First-principles data

Crystal  Functional  Result
a Σ3(111) grain boundary in Cu with its roomy atom taken out and S for its tight atom, in a 3-fold cell  r2SCAN  segregation energy per defect -0.229 eV; boundary energy 0.722 J/m²; excess volume 1.43 Å; specific resistance 1.138 fΩ m²
second configuration of the Σ3(111) grain boundary in copper with interstitial carbon at site 1 (6-fold cell)  r2SCAN  segregation energy per defect -0.301 eV; boundary energy -0.0585 J/m²; excess volume 0.116 Å; specific resistance 0.4329 fΩ m²
a (10-12) grain boundary in Ru with O in hole 1 and O for its roomy atom  PET-MAD (a learned potential, grain ang: 18, relaxed ang: 13)  segregation energy per defect -1.16 eV; boundary energy -1.43 J/m²; excess volume 1.13 Å